| crystal | space group | system | theory | remark | result |
|---|---|---|---|---|---|
| Ni3Sn2Sb2(010) | Cm | 4.0 Å thick layer | r²SCAN+rVV10 | - | DOS within ~0.2 eV of EF 0.541 states/eV per atom |
| PdAg4Sn | - | (100)-oriented slab, around 9 Å in thickness, indices relative to the ordered structure's axes, outermost Ag exchanged for Au | TM | doubtful | DOS within ~0.2 eV of EF 0.260 states/eV per atom |
| NbNi2(110) | Cmcm | 7.7 Å thick layer | LDA | - | DOS within ~0.2 eV of EF 0.675 states/eV per atom |
| LaPd2Ga | P63/mmc | (10-10) surface, 3.8 Å film | r2SCAN | - | DOS within ~0.2 eV of EF 0.719 states/eV per atom |
| CaAuBi(110) | F-43m | 14.5 Å thick layer | r²SCAN+SOC | - | DOS within ~0.2 eV of EF 0.191 states/eV per atom |
| Ti6NO2(11-20) | P-31m | 10.2 Å thick layer | PBEsol+U | - | DOS within ~0.2 eV of EF 0.985 states/eV per atom |
| MoIr3Al2 | P4/mmm | (101) surface, 13.8 Å film | r2SCAN | - | DOS within ~0.2 eV of EF 0.358 states/eV per atom |
| VRuRhZn(110) | F-43m | 4.2 Å thick layer | HISS+SOC | doubtful | DOS within ~0.2 eV of EF 0.444 states/eV per atom |
| CoNi5(010) | Cmmm | 10.4 Å thick layer | HSE06 | doubtful: the run may have ended in a false, metastable or unconverged electronic or spin state | DOS within ~0.2 eV of EF 0.309 states/eV per atom; near-EF spin polarization -5.43 %; largest local spin magnetic moment μ_spin 2.146 μB |
| PtNi2 | - | (010) film, about 11 Å thick, with Co for the outermost Ni | PBEsol | - | DOS within ~0.2 eV of EF 1.484 states/eV per atom; near-EF spin polarization -66.40 %; largest local spin magnetic moment μ_spin 2.024 μB |
| Nb4GeC2Sb | P-6m2 | (11-20) surface, 4.9 Å film | r2SCAN | - | DOS within ~0.2 eV of EF 0.501 states/eV per atom |
| In2AlF6 | C2/m | (010) surface, 3.6 Å film | r²SCAN+D4 | - | DOS within ~0.2 eV of EF 0.059 states/eV per atom |
| Ca2Mg2Cu | R-3m | - | HISS | - | DOS within ~0.2 eV of EF 0.382 states/eV per atom |
| CaPt3P(100) | I4mm | 4.0 Å thick layer | PBEsol | - | DOS within ~0.2 eV of EF 0.490 states/eV per atom |
| D019 WIr3(10-11) | - | 12.9 Å thick layer | PBEsol | - | DOS within ~0.2 eV of EF 0.802 states/eV per atom |
| Fe (elemental iron) | - | (0001)-oriented slab, film thickness ~8 Å | LDA+SOC | - | DOS within ~0.2 eV of EF 1.614 states/eV per atom; largest local spin magnetic moment μ_spin 0.789 μB; largest orbital moment magnitude on any atom 0.022 μB |
| In3AsS2 | Immm | - | PBEsol | - | DOS within ~0.2 eV of EF 0.265 states/eV per atom; isotropic shear modulus μ (Hill approximation) 32.45 GPa; polycrystalline Young's modulus (Hill) 84.15 GPa; Poisson's ratio from the Hill-averaged bulk and shear moduli 0.297; longitudinal sound velocity vl (polycrystalline) 4.288 km/s; transverse wave speed cT in a polycrystalline solid 2.305 km/s |
| NbCrS5 | P21/m | 2D sheet, 1L | HISS | - | DOS within ~0.2 eV of EF 0.141 states/eV per atom; near-EF spin polarization 92.95 %; largest local spin magnetic moment μ_spin 2.911 μB |
| Mg2LaPd(100) | Cmcm | 10.7 Å thick layer | MVS | - | DOS within ~0.2 eV of EF 0.678 states/eV per atom |
| Ta2Pt | I4/mcm | - | r2SCAN | - | DOS within ~0.2 eV of EF 0.628 states/eV per atom |
| Mn2Fe(001) | C2/m | 11.2 Å thick layer | PBEsol | - | DOS within ~0.2 eV of EF 1.335 states/eV per atom |
| Au2Ag(001) | I4/mmm | 6.1 Å thick layer | optB86b-vdW | - | DOS within ~0.2 eV of EF 0.329 states/eV per atom |
| TiTa8(100) | I4/mmm | 4.9 Å thick layer | HSE06 | doubtful | DOS within ~0.2 eV of EF 0.699 states/eV per atom |
| Mg8Ag6Sn | - | (10-11) film, about 13 Å thick (on the ordered crystal's own axes), with Pd for the outermost Ag | HSE12s | - | DOS within ~0.2 eV of EF 0.354 states/eV per atom |
| PdCuBr6 | C2/m | - | rVV10 | - | DOS within ~0.2 eV of EF 0.402 states/eV per atom; near-EF spin polarization -6.77 %; isotropic shear modulus μ (Hill approximation) 9.07 GPa; polycrystalline Young's modulus (Hill) 23.32 GPa; largest local spin magnetic moment μ_spin 0.213 μB; Poisson's ratio from the Hill-averaged bulk and shear moduli 0.286 |
| FePt2Ni | I-4m2 | - | MS-B86bl | - | DOS within ~0.2 eV of EF 0.839 states/eV per atom; avg. Fermi velocity vF 2.945 10⁵ m/s; near-EF spin polarization -50.08 %; largest local spin magnetic moment μ_spin 3.258 μB |
| Sc3Sb2Te | - | (010)-oriented slab, ~12 Å thick ({110} of the parent cubic lattice), outermost Sb replaced by As | r2SCAN | - | DOS within ~0.2 eV of EF 0.740 states/eV per atom |
| Pd5SnSe2 | I4/mmm | - | r2SCAN | - | DOS within ~0.2 eV of EF 0.406 states/eV per atom |
| Ti3Cu | P4/mmm | - | r2SCAN | - | DOS within ~0.2 eV of EF 0.851 states/eV per atom; avg. Fermi velocity vF 2.156 10⁵ m/s |
| TaNbMo2(010) | Cmm2 | 11.4 Å thick layer | PBEsol | - | DOS within ~0.2 eV of EF 0.800 states/eV per atom |
| Co2ZnAl3 | P4/mmm | - | optB86b-vdW | - | DOS within ~0.2 eV of EF 0.486 states/eV per atom; near-EF spin polarization 18.86 %; largest local spin magnetic moment μ_spin 0.273 μB |
| Sc3AgIn2 | P4/mmm | (110) surface, 4.7 Å film | r2SCAN | - | DOS within ~0.2 eV of EF 1.180 states/eV per atom |